DFT-HSE06 predicts that Mg2NaAlTe4 (space group I-42m) has a theoretical bandgap energy of 3.04 eV.
rSCAN predicts that Ca$_2$GaSc$_3$Te$_8$ (space group Pm, #6) (lattice parameters set to Ca$_2$Al$_3$GaTe$_8$ values) has a theoretical bandgap energy of 1.13 eV.